## Cs(110)/BP(110) junction
r2SCAN+rVV10 results
remark: this method failed a lab check: work of separation
ideal work of separation: 0.91 J/m^2

## P-3m1 HfS2(0001) on I-42d AgAlS2(110)
r2SCAN+rVV10 results
ideal work of separation: 0.20 J/m^2
shortest film–substrate distance: 3.33 Å
interfacial dipole: -0.01 eV